[r²SCAN+SOC] TaWVC₃(11-20) slab (space group P3m1, trigonal), 9.2 Å film: specific surface energy = 2.8 J m⁻²
[r2SCAN meta-GGA] Ag3Cu4 (space group R-3m), (11-20) surface, 4.1 Å film: mean NN distance = 2.531 Å, separation of the film's two opposite outermost atomic planes = 2.941 Å, separation of the closest pair of atoms = 2.327 Å
[HSE06+D3] SnZrS₄ (space group Pmc2₁, orthorhombic): a = 3.642 Å, unit cell dimension b = 6.397 Å, c-axis length = 12.18 Å, ρ_calc = 3.957 g/cm³, mean NN distance = 2.544 Å, average interlayer spacing = 6.091 Å
[r2SCAN meta-GGA] Zn2SiO4-V (space group Imma), Mn substituting for Si, 1 in 4: substitution energy E_sub = 4.1 eV
[HISS] thortveitite-type In2Ge2O7 (space group C2/m), P substituting for In, 1 in 6: computed largest gap near E_F = 3.695 eV, computed E_gap (HOMO-LUMO) = 3.695 eV [experiment: undoped In2Ge2O7 (C2/m): band gap = 4.43 eV]
[PET-MAD-S 1.6 (machine-learned potential)] Au₄Pd₂Ca (space group I4/mmm, tetragonal): formation energy = -0.4 eV atom⁻¹
[HSE06 hybrid DFT] MoSeTe (space group P6₃mc, hexagonal): computed largest gap near E_F = 1.157 eV, computed E_gap (HOMO-LUMO) = 1.157 eV
[HSE06 hybrid DFT] ordered Sc₀.₂₅Al₀.₇₅N (space group Amm2, orthorhombic): computed largest gap near E_F = 4.147 eV, computed E_gap (HOMO-LUMO) = 4.147 eV
[DFT (PBEsol)] NiCo₂Fe₂ (space group R3m, rhombohedral): B_0 = 198 GPa
[HSE06+D3] Hf3PtSe8 (space group C2/m): a = 14.20 Å, unit cell dimension b = 3.728 Å, c-axis length = 12.56 Å, ρ_calc = 7.605 g/cm³, mean NN distance = 2.601 Å, conventional unit-cell parameter β = 116.5 deg
[DFT (PBEsol)] Cu₄PdAg₃Hf₄ (space group I4mm, tetragonal): B_0 = 150 GPa
[r²SCAN+rVV10] AlMn (space group Pm-3m, cubic), substitutional arsenic impurity at the aluminum site (AsAl), 1 in 16: density of states within about 0.4 eV of the Fermi energy = 0.544 states/eV per atom, near-E_F spin polarization = -41.63 %, largest on-site spin moment = 3.344 μB
[BEEF-vdW] Ga₃Zn₄Sr₂Ge (space group C222, orthorhombic), substitutional indium impurity at the gallium site (InGa) (4-fold site), 1 in 9: density of states within about 0.4 eV of the Fermi energy = 0.360 states/eV per atom
[DFT (PBEsol)] GaMg₃(11-20) slab (space group P-6m2, hexagonal), 7.9 Å film: specific surface energy = 0.7 J m⁻²
[DFT (PBEsol)] ZnGeSe (space group P3m1, trigonal): computed E_g = 0.0 eV
[rev-vdW-DF2] Pb₈S₃Se₄Te (space group P4/mmm, tetragonal), substitutional bromine impurity at the selenium site (BrSe) (site 2 of 2), 1 in 8 (remark: doubtful: it includes the strain energy of another functional's geometry): substitution energy E_sub = 0.0 eV